Computed values

1. orthorhombic ZnNa2Br4 (Pnma, #62): r²SCAN+rVV10 shear modulus G 7.4 GPa, Young's modulus 19.6 GPa, transverse contraction ratio 0.32, ρ 3.56 g/cm3, hydrostatic bulk modulus 17.7 GPa, universal elastic anisotropy index 0.33
2. orthorhombic NbGaMg2N4 (Pmn2_1, #31): r²SCAN shear modulus G 66.2 GPa, Young's modulus 173 GPa, transverse contraction ratio 0.30, ρ 4.39 g/cm3, hydrostatic bulk modulus 145 GPa, universal elastic anisotropy index 0.13
3. rhombohedral NiBaGe2 (R-3m, #166): r²SCAN shear modulus G 36.5 GPa, Young's modulus 93.7 GPa, transverse contraction ratio 0.28, ρ 6.43 g/cm3, hydrostatic bulk modulus 71.5 GPa, universal elastic anisotropy index 1.9
4. HfRu3Ga2 (P-3m1): r²SCAN shear modulus G 102 GPa, Young's modulus 265 GPa, transverse contraction ratio 0.30, ρ 11.8 g/cm3, hydrostatic bulk modulus 220 GPa, universal elastic anisotropy index 0.08
5. BaCaZn (Cmcm): r²SCAN+rVV10 shear modulus G 10.3 GPa, Young's modulus 25.7 GPa, transverse contraction ratio 0.25, ρ 3.52 g/cm3, hydrostatic bulk modulus 16.3 GPa, universal elastic anisotropy index 0.70
6. tetragonal GaSc8S4 (I4/m, #87): r²SCAN shear modulus G 46.6 GPa, Young's modulus 118 GPa, transverse contraction ratio 0.26, ρ 3.55 g/cm3, hydrostatic bulk modulus 82.9 GPa, universal elastic anisotropy index 0.42
7. monoclinic CaB8O15H4 (P2_1, #4): r²SCAN shear modulus G 28.5 GPa, Young's modulus 67.5 GPa, transverse contraction ratio 0.18, ρ 2.14 g/cm3, hydrostatic bulk modulus 29.7 GPa, universal elastic anisotropy index 3.8
8. orthorhombic Pt3CoFe2 (Cmmm, #65): r²SCAN shear modulus G 88.5 GPa, Young's modulus 234 GPa, transverse contraction ratio 0.32, ρ 15.2 g/cm3, hydrostatic bulk modulus 219 GPa, universal elastic anisotropy index 1.2
9. hexagonal Bi3InZr5 (P6_3/mcm, #193): r²SCAN shear modulus G 56.0 GPa, Young's modulus 142 GPa, transverse contraction ratio 0.27, ρ 9.56 g/cm3, hydrostatic bulk modulus 103 GPa, universal elastic anisotropy index 0.17
10. Sr2Ag2SeSF2 (P4mm): r²SCAN shear modulus G 30.2 GPa, Young's modulus 77.8 GPa, transverse contraction ratio 0.29, ρ 5.75 g/cm3, hydrostatic bulk modulus 61.1 GPa, universal elastic anisotropy index 0.30
11. Sc2HfNi4Ge4 (Immm): r²SCAN shear modulus G 88.0 GPa, Young's modulus 221 GPa, transverse contraction ratio 0.25, ρ 8.10 g/cm3, hydrostatic bulk modulus 150 GPa, universal elastic anisotropy index 0.07
12. trigonal SnRu3Sc2 (P-3m1, #164): r²SCAN shear modulus G 78.6 GPa, Young's modulus 205 GPa, transverse contraction ratio 0.30, ρ 8.73 g/cm3, hydrostatic bulk modulus 172 GPa, universal elastic anisotropy index 0.03